pristine Mo(110) slab, band of the C-H stretch of CH3 bonded to In and Mo (the lower in wavenumber of 2 such; one mode per cell) at the reacting site after the step InMe3 → InMe2* + Me*, lateral cell size 1.1 nm² | r²SCAN+rVV10 (remark: not checked against measurements; the product may have lower forms) | infrared intensity (per cell, field normal to the surface): 3.7 km/mol
inward migration of nitrogen at the Al/Ni-terminated (110) surface of NiAl, N coverage 5.7 nm⁻² (4 per cell), least strongly bound atom, lowest-energy subsurface site at depth ≤ 2.15 Å → lowest-energy site at depth 2.15–4.3 Å, others stay on the surface | r²SCAN+rVV10 + harmonic transition-state theory on rescaled rev-vdW-DF2 geometries and vibrations (remark: not checked against measurements) | log10 of the rate constant in s⁻¹ (200 °C): 12.1 | log10 of the rate constant in s⁻¹ (300 °C): 12.3 | log10 of the rate constant in s⁻¹ (400 °C): 12.4
monoclinic HfO2(-111) hydroxylated to 2.3 terminal OH/nm² and 2.3 bridging OH/nm², with 2.3 H2O/nm², reaction O-H* + Si2Cl6 → O-Si(SiCl3)Cl2* + HCl (first ligand exchange; SiCl3 = trichlorosilyl), periodic cell with a 1.31 nm² cross section | r²SCAN+rVV10 (remark: not checked against measurements; other bonds change too) | reaction energy (from the separated reactants to the separated products): -0.74 eV | reaction energy (from the separated reactants to the adsorbed products, before desorption): -1.33 eV | desorption energy of the gaseous product: 0.59 eV
low-cristobalite SiO2(101) carrying 4.9 single (Q³) SiOH groups per 100 Å², reaction O-AlMe2* + H2O2 → O-AlMe(OMe)* + H2O (oxidant's insertion; following O-H* + AlMe3 → O-AlMe2* + CH4; the grafted Al is bonded to one O and one OH of the surface), periodic cell with a 1.63 nm² cross section | RPBE//r²SCAN+rVV10 (remark: not checked against measurements; a lower path may exist) | activation barrier (from the adsorbed state): 0.18 eV | transition-state energy (relative to the separated reactants): -0.15 eV | reverse barrier (from an intermediate): 4.35 eV | overall barrier (largest rise from any state to a later one, desorption included): 0.90 eV
the aqueous equilibrium [CeF5(H2O)2]⁻ ⇌ [CeF5(OH)]²⁻ + H2O + H⁺ | ωB97M-V/C-PCM//B3LYP-D4 with no outer waters and a literature proton hydration energy (remark: the same calculation in ωB97M-V/SMD missed its lab check) | pKa at 25 °C: 8.0
amorphous Si3N4 surface terminated with 4.3 NH2 and 4.3 NH groups per nm², band of the C-H stretch of CH3 bonded to N (the highest in wavenumber of 3 such; 2 modes per cell) at the reacting site after the step N-H* + Hf(NMe2)4 → N-Hf(NMe2)3* + HNMe2, lateral cell size 1.2 nm² | rev-vdW-DF2 (remark: one small patch, and a learned potential made the glass; the product may have lower forms) | mean length of the stretching bonds: 1.102 Å
monoclinic ZrO2 in P21/c, vanadium (V, which isn't a vacancy) on Zr's site, net spin 0 μB at charge +1 and 1 μB at charge 0 | DD-r²SCAN (remark: such barriers missed their lab check, and real ones can be far lower) | Marcus capture barrier (electron capture at charge +1): 1.66 eV
cubic GaP, substitutional N impurity at the P site next to a substitutional O impurity at the P site, charge 0, spin 1/2, about Cs symmetry, nucleus: P with 4 Ga at 2.36 Å, 6.02 Å from the atom with the most spin, mean of 2 alike | DD-PBE0 on HSE06 geometries (remark: the isotropic part lacks core polarization) | isotropic ³¹P hyperfine coupling a: 38.7 MHz | axial ³¹P hyperfine coupling b (A∥ = a + 2b): 5.10 MHz
reaction of ZrF3-NH2 (a model cluster for the oxidized zirconium nitride surface) with H2O2 in water that breaks the Zr–N bond without O–O cleavage, 3 extra explicit H2O, [etchant] = 1 M, incoming ligand coordinates to the metal first | r²SCAN-D4/SMD//B3LYP-D4 (remark: this method missed its lab check; includes the metal's uptake of water; the metal may hold too few waters) | Gibbs energy of the reactant complex relative to the separated reactants (25 °C): -141.5 kJ/mol | Gibbs energy of the first transition state relative to the separated reactants (Zr-O forms, 25 °C): -124.7 kJ/mol | Gibbs energy of the first intermediate relative to the separated reactants (with the bond whole and a new group other than water on the metal, 25 °C): -130.4 kJ/mol | Gibbs energy of the second transition state relative to the separated reactants (3 H transfers, 25 °C): -123.8 kJ/mol | Gibbs energy of the second intermediate relative to the separated reactants (with the bond whole and a new group other than water on the metal, 25 °C): -166.8 kJ/mol | Gibbs energy of the third transition state relative to the separated reactants (Zr-N breaks, 25 °C): -115.2 kJ/mol
clean GaAs (111)B substrate with the (2×2) surface structure, neutral Te atom on As's site, 1.66 nm² slab cell | r²SCAN+rVV10 (remark: this method missed its lab check) | segregation energy from the fifth atomic layer to an adatom's place (negative if favourable): -0.50 eV | segregation energy from the fifth atomic layer to the top atomic layer (a threefold site) (negative if favourable): -0.67 eV | segregation energy from the fifth atomic layer to the third atomic layer (negative if favourable): -0.14 eV
rhombohedral Bi2Se3 in R-3m, Sn on Se's site, on the 6c site with 3 Bi neighbours at a mean 2.85 Å, in the growth that favours it most, with chemical potentials relative to the elements of -0.23 eV for Sn and -0.73 eV for Se | r²SCAN+rVV10 with HSE06 band edges (remark: a lower state may be missing; not checked against measurements) | formation energy with Fermi level at valence band top (charge +1): 1.04 eV
4H-SiC (space group P6₃mc) with 0.781% of the Si atoms replaced by N (3.8×10²⁰ cm⁻³), r2SCAN cell dimensions of the dopant-free crystal, periodic neutral dopants, k site 4-fold coordinated by C, local point group m, spin-orbit effects excluded | r²SCAN (remark: not checked against measurements; another form is close in energy, and other methods may prefer it; other states lie between the host-like edges) | computed change in the band gap on doping (between the host-like band edges): 0.012 eV
amorphous-phase Zn2SiO4, reaction Si-O + HCl → Si-Cl + H-O of one molecule with one Si-O bond, at one 1.61 Å bond chosen for a low-energy saddle point, where the Si under attack has 4 O neighbours and the leaving O has 1 Si and 2 Zn, its other bonds lying at 100° and 163° to this one | PBE0-D3(BJ) on r²SCAN+rVV10 geometries (remark: a learned potential made the glass; the molecule splits at another bond first) | computed gap of the cell at Γ (in the product): 4.76 eV
bare, unpassivated (10-10) GaN, P atom (bonded to 3 H, and to Ga of the surface) of intact adsorbed PH3, adsorbed at an areal density of 1.01/nm² | r²SCAN on r²SCAN+rVV10 geometries | Bader charge of P (ground state): 1.50 e | Bader charge of P (with the core hole, counting its charge): 0.23 e | adsorbate's gain of Bader electrons with the core hole (which overstates the charge transfer): 0.34
cyclo[C(CH2CH3)(SiI)CHCHCHCH]* → cyclo[C(CH2CH3)(Si)CHCHCHCH]* + I* on the Ni/Si-terminated NiSi(010) surface (axes b < a < c) | optB88-vdW//rev-vdW-DF2 (remark: not checked against measurements) | reaction energy (each species adsorbed separately): -0.04 eV
InGaZnO4 (amorphous, surface OH: 6.9 nm⁻²), band of the Ti-O stretch of OH bonded to Ga and Ti (mixed with the Ga-O stretch of O bonded to Ga and Ti; one mode per cell) at the reacting site after the step O-H* + TiCl4 → O-TiCl3* + HCl, lateral cell size 1.2 nm² | r²SCAN+rVV10 (remark: one small patch, and a learned potential made the glass; the product may have lower forms) | mean length of the stretching bonds: 2.027 Å | Cartesian force constant between the bond's two atoms (along the bond): 6.7 eV/Å² | share of the named motion in the band: 34 %
partially F-terminated AlN(0001) (three F to every four top Al atoms), N atom (bonded to 3 H, and to Al of the surface; donating 3 H bonds to F) of intact adsorbed NH3, adsorbed at an areal density of 1.00/nm² | r²SCAN ΔSCF on r²SCAN+rVV10 geometries (remark: its lab check passed, but had no case like this; the slab has an unscreened polarization field; a bond of the surface opens) | final-state (screening) part of the N 1s shift (relative to the substrate's own line): 1.76 eV
reaction Mo(cyclo[CCHCHCHCHCH])* → Mo* + cyclo[CCHCHCHCHCH]* on Mo/Si-terminated tetragonal MoSi2(110) | harmonic transition-state theory on optB88-vdW//rev-vdW-DF2 (remark: the same calculation in rev-vdW-DF2 missed its lab check on barriers; DFT didn't follow the whole path) | log10 of the forward rate constant in s⁻¹ (200 °C): -1.7 | log10 of the forward rate constant in s⁻¹ (300 °C): 0.8 | log10 of the forward rate constant in s⁻¹ (400 °C): 2.6 | log10 of the backward rate constant in s⁻¹ (300 °C, per site at unit coverages): 11.6
substrate-free (100) film of beta-Ga2O3 (C2/m) made up of 6 cationic layers, indexed on a 12.2 × 3.0 × 5.8 Å cell, 2×1 cell, bare, doped with 1 Sn for Ga and 1 N for O per 35 Å² cell, dopants in the second cation layer | PBEsol on r²SCAN+rVV10 geometries (remark: not checked against measurements) | solution energy (taking up rutile SnO2 and NH3 and giving off β-Ga2O3 and H2O): 1.486 eV per Sn | change on doping in the vacuum-level step (face near the dopants minus far face): -0.20 eV
oxygen-doped GaP (F-43m) with a dopant concentration of 7.7×10²⁰ atoms/cm³ (3.12% of the phosphorus replaced), periodically repeated neutral dopants, lattice constants fixed at the undoped r2SCAN values, no SOC | LAK on r²SCAN geometries (remark: not checked against measurements) | shift of the valence band edge on doping (aligned at the host's cores): -0.071 eV | spectral weight kept by the valence band edge: 94 % | share of the valence band edge on O: 1.0 % | shift of the conduction band edge on doping (aligned at the host's cores): 0.050 eV | spectral weight kept by the conduction band edge: 93 % | share of the conduction band edge on O: 0.2 %
amorphous HfO2 and amorphous SiO2 between TiN(001) electrodes with 1.7 more O per nm², N atom (bonded to 6 Ti at 2.09 to 2.13 Å; 3.5 Å from the defect's centre; 2.1 Å into the electrode from the electrode's outer plane against the amorphous HfO2) at interstitial H (3.2 Å into the electrode from the electrode's outer plane against the amorphous HfO2) in a stack | PBEsol ΔSCF on r²SCAN geometries (remark: atoms' shifts narrowly missed their lab check; one small model of the interface; the stack has a lower, rebuilt form) | core-level N 1s binding-energy shift (relative to the same atom without the defect): -0.06 eV | initial-state part of the N 1s shift (relative to the same atom without the defect): -0.05 eV | final-state (screening) part of the N 1s shift (relative to the same atom without the defect): -0.01 eV
hydroxylated β-Ga2O3(010) surface with 5.8 terminal and 5.8 bridging OH groups per nm², C atom (in C2F3O2; bonded to 2 O and C) of the adsorbed product of the step OH* + CF3COOH → O2CCF3* + H2O, adsorbed at an areal density of 0.73/nm² | r²SCAN ΔSCF on r²SCAN+rVV10 geometries (remark: not checked against measurements; the product may have lower forms; less sure, as electrons probably drifted into a level that the hole pulls down) | core-level C 1s binding-energy shift (relative to C bonded to 2 O and C in gaseous CF3COOH): -2.19 eV | final-state (screening) part of the C 1s shift (relative to C bonded to 2 O and C in gaseous CF3COOH): -1.71 eV
corundum (Al2O3), substitutional C impurity at the O site next to a substitutional Si impurity at the Al site, C1-symmetric defect with net charge +2 | HSE06 at r²SCAN's lattice | bond length C-O (at the defect, 80-site cell, one k-point): 1.527 Å | mean distance from Si to 3 O neighbours (for the defect's Si, 80-site cell, one k-point): 1.779 Å
bare cubic TaN(100), distorted, surface Ta atom (bonded to 5 N, and to C of the adsorbate; 0.5 Å below the adsorbate-free surface's top heavy atom) beside intact adsorbed acetone, coverage 0.65 per nm² | r²SCAN+rVV10 (remark: the thin slab distorts; the surface is metastable, as it has a lower form) | shortest bond length Ta-N: 2.18 Å | longest bond length Ta-N: 2.36 Å | bond length Ta-C (to the adsorbate): 2.29 Å